crystal	space group	theory	average nearest-neighbor distance at the 10-coordinate Ta site [angstrom]
TiTaGeSi$_3$	C2, #5	r2SCAN	2.720